First-principles data

r2SCAN+rVV10, averaged at 300 K run on CdZnSi2As4 in I-4 finished: ⟨m_h*⟩ = 0.42 mₑ
HSE06 run on orthorhombic BiGaO3 in Cmcm finished: cell volume per atom = 14 Å^3/atom